First-principles data

Crystal	Symmetry	Theory	Remark	Result
SrCaZn2Si2	P-3m1	MACE-MPA-0 (machine-learned potential)	-	C44 31.64 GPa; Hill-averaged Poisson ratio 0.212; polycrystalline longitudinal sound velocity 4.765 km/s; S-wave velocity of the polycrystalline material 2.881 km/s; Debye temperature from elastic constants 335.2 K
K2Ag2SeTe	P-6m2, hexagonal	MACE-MPA-0 (machine-learned potential)	-	C44 8.60 GPa; Hill-averaged Poisson ratio 0.260; polycrystalline longitudinal sound velocity 2.941 km/s; S-wave velocity of the polycrystalline material 1.675 km/s; Debye temperature from elastic constants 176.3 K
Hf2Ti3MoN6	P-3m1, trigonal	PET-MAD-S 1.6 (machine-learned potential)	-	C44 183.3 GPa; Hill-averaged Poisson ratio 0.279; polycrystalline longitudinal sound velocity 6.719 km/s; S-wave velocity of the polycrystalline material 3.722 km/s; Debye temperature from elastic constants 566.9 K
NaBaHgSb	F-43m, cubic	DFT (PBEsol)	-	C44 10.79 GPa; Hill-averaged Poisson ratio 0.316; polycrystalline longitudinal sound velocity 2.662 km/s; S-wave velocity of the polycrystalline material 1.381 km/s; Debye temperature from elastic constants 146.5 K
GaAl2N2P	P3m1, trigonal	SevenNet-l3i5 (machine-learned potential)	-	C44 39.35 GPa; Hill-averaged Poisson ratio 0.324; Vickers hardness predicted by an empirical model 6.486 GPa; polycrystalline longitudinal sound velocity 6.667 km/s; S-wave velocity of the polycrystalline material 3.405 km/s; Debye temperature from elastic constants 475.3 K
In3Ga3As4P2	P3m1, trigonal	PET-MAD-S 1.6 (machine-learned potential)	-	C44 29.66 GPa; Hill-averaged Poisson ratio 0.271; Vickers hardness predicted by an empirical model 5.045 GPa; polycrystalline longitudinal sound velocity 4.556 km/s; S-wave velocity of the polycrystalline material 2.554 km/s; Debye temperature from elastic constants 290.5 K
FePd5	P-62m	EAM (force field)	-	C44 39.67 GPa; Hill-averaged Poisson ratio 0.376; polycrystalline longitudinal sound velocity 4.819 km/s; S-wave velocity of the polycrystalline material 2.148 km/s; Debye temperature from elastic constants 297.1 K
SrOsIrSe6	P312, trigonal	PET-OMat-S (machine-learned potential)	doubtful: it relaxed to a cell whose proportions differ from the given one's by over 8%	C44 17.03 GPa; Hill-averaged Poisson ratio 0.370; polycrystalline longitudinal sound velocity 2.457 km/s; S-wave velocity of the polycrystalline material 1.114 km/s; Debye temperature from elastic constants 127.4 K